{"formula": "NiSiAsP2", "sg": "Cm", "xc": "r2SCAN", "worst-axis resistivity scaling figure of merit ρ0 × λ [×10⁻¹⁶ Ω m²]": 22.6}
{"formula": "monoclinic LaCu6", "xc": "r2SCAN", "worst-axis resistivity scaling figure of merit ρ0 × λ [×10⁻¹⁶ Ω m²]": 26.1}
{"formula": "Sr3In2Si2 (strontium indium silicide)", "sg": "Immm", "xc": "r2SCAN", "worst-axis resistivity scaling figure of merit ρ0 × λ [×10⁻¹⁶ Ω m²]": 352}
{"formula": "intermetallic CaLa4Y", "sg": "P4/mmm", "xc": "r2SCAN", "worst-axis resistivity scaling figure of merit ρ0 × λ [×10⁻¹⁶ Ω m²]": 96.0}
{"formula": "V2Pd4Cu3", "sg": "C2/m", "xc": "r2SCAN", "worst-axis resistivity scaling figure of merit ρ0 × λ [×10⁻¹⁶ Ω m²]": 34.3}
{"formula": "intermetallic CaLaCu2", "sg": "P2_1/m", "xc": "r2SCAN", "worst-axis resistivity scaling figure of merit ρ0 × λ [×10⁻¹⁶ Ω m²]": 42.7}
{"formula": "intermetallic Nb2MoRh", "sg": "P4/mmm", "xc": "r2SCAN", "worst-axis resistivity scaling figure of merit ρ0 × λ [×10⁻¹⁶ Ω m²]": 8.76}
{"formula": "Nb4Sn2CN", "sg": "P-3m1", "xc": "r2SCAN", "worst-axis resistivity scaling figure of merit ρ0 × λ [×10⁻¹⁶ Ω m²]": 23.8}
{"formula": "BaIr3Si7 (barium iridium silicide)", "sg": "R-3c", "xc": "r2SCAN", "worst-axis resistivity scaling figure of merit ρ0 × λ [×10⁻¹⁶ Ω m²]": 50.7}
{"formula": "AgPSe", "sg": "Pnma", "xc": "r2SCAN", "worst-axis resistivity scaling figure of merit ρ0 × λ [×10⁻¹⁶ Ω m²]": 439}
{"formula": "intermetallic Pd2AgAl3", "sg": "P4/mmm", "xc": "r2SCAN", "worst-axis resistivity scaling figure of merit ρ0 × λ [×10⁻¹⁶ Ω m²]": 12.0}
{"formula": "Pd3BiP (palladium bismuth phosphide)", "sg": "Imma", "xc": "r2SCAN", "worst-axis resistivity scaling figure of merit ρ0 × λ [×10⁻¹⁶ Ω m²]": 19.7}
{"formula": "intermetallic ScPtAl2", "sg": "Cmcm", "xc": "r2SCAN", "worst-axis resistivity scaling figure of merit ρ0 × λ [×10⁻¹⁶ Ω m²]": 28.6}
{"formula": "MoRh2Pt2", "sg": "C2/m", "xc": "r2SCAN", "worst-axis resistivity scaling figure of merit ρ0 × λ [×10⁻¹⁶ Ω m²]": 9.32}
{"formula": "intermetallic SrScIn2", "sg": "Pmma", "xc": "r2SCAN", "worst-axis resistivity scaling figure of merit ρ0 × λ [×10⁻¹⁶ Ω m²]": 24.2}
{"formula": "intermetallic Ca5Pd4Au", "sg": "P4/mmm", "xc": "r2SCAN", "worst-axis resistivity scaling figure of merit ρ0 × λ [×10⁻¹⁶ Ω m²]": 21.2}
{"formula": "intermetallic Mg3Ag4Al", "sg": "R-3m", "xc": "r2SCAN", "worst-axis resistivity scaling figure of merit ρ0 × λ [×10⁻¹⁶ Ω m²]": 12.7}
{"formula": "intermetallic HfTiCu", "sg": "P4/mmm", "xc": "r2SCAN", "worst-axis resistivity scaling figure of merit ρ0 × λ [×10⁻¹⁶ Ω m²]": 35.0}
{"formula": "intermetallic Ca2MgZn6", "sg": "P-3m1", "xc": "r2SCAN", "worst-axis resistivity scaling figure of merit ρ0 × λ [×10⁻¹⁶ Ω m²]": 15.0}
{"formula": "intermetallic Sr2PdCu2", "sg": "C2/c", "xc": "r2SCAN", "worst-axis resistivity scaling figure of merit ρ0 × λ [×10⁻¹⁶ Ω m²]": 29.7}
{"formula": "Y2TaNbGe2 (yttrium tantalum niobium germanide)", "sg": "P-4m2", "xc": "r2SCAN", "worst-axis resistivity scaling figure of merit ρ0 × λ [×10⁻¹⁶ Ω m²]": 56.7, "current spin polarisation P [%]": 30}
{"formula": "SrRhIrSi2", "sg": "I-4m2", "xc": "r2SCAN", "worst-axis resistivity scaling figure of merit ρ0 × λ [×10⁻¹⁶ Ω m²]": 23.9}
{"formula": "AgSe", "sg": "C2/c", "xc": "r2SCAN", "worst-axis resistivity scaling figure of merit ρ0 × λ [×10⁻¹⁶ Ω m²]": 52.1}
{"formula": "Sc3AgN", "sg": "P4/mbm", "xc": "r2SCAN", "worst-axis resistivity scaling figure of merit ρ0 × λ [×10⁻¹⁶ Ω m²]": 34.5, "current spin polarisation P [%]": -42}
{"formula": "Ca2Cu3Si", "sg": "R-3m", "xc": "r2SCAN", "worst-axis resistivity scaling figure of merit ρ0 × λ [×10⁻¹⁶ Ω m²]": 16.3}
{"formula": "InTi3Se6 (indium titanium selenide)", "sg": "R-3", "xc": "r2SCAN+rVV10", "worst-axis resistivity scaling figure of merit ρ0 × λ [×10⁻¹⁶ Ω m²]": 227}
{"formula": "TiV2C (titanium vanadium carbide)", "sg": "Cmcm", "xc": "r2SCAN", "worst-axis resistivity scaling figure of merit ρ0 × λ [×10⁻¹⁶ Ω m²]": 21.0}
{"formula": "SrRhPdSnSb", "sg": "P4/nmm", "xc": "r2SCAN", "worst-axis resistivity scaling figure of merit ρ0 × λ [×10⁻¹⁶ Ω m²]": 12.6}
{"formula": "intermetallic VMn6Al5", "sg": "Immm", "xc": "r2SCAN", "worst-axis resistivity scaling figure of merit ρ0 × λ [×10⁻¹⁶ Ω m²]": 18.3, "current spin polarisation P [%]": 57}
{"formula": "intermetallic Ba2SrCaAu", "sg": "P4/mmm", "xc": "r2SCAN", "worst-axis resistivity scaling figure of merit ρ0 × λ [×10⁻¹⁶ Ω m²]": 40.9}
{"formula": "Cu15Al4Si (copper aluminum silicide)", "sg": "P4/mmm", "xc": "r2SCAN", "worst-axis resistivity scaling figure of merit ρ0 × λ [×10⁻¹⁶ Ω m²]": 9.99}
{"formula": "intermetallic SrIn3Ga", "sg": "I4mm", "xc": "r2SCAN", "worst-axis resistivity scaling figure of merit ρ0 × λ [×10⁻¹⁶ Ω m²]": 54.1}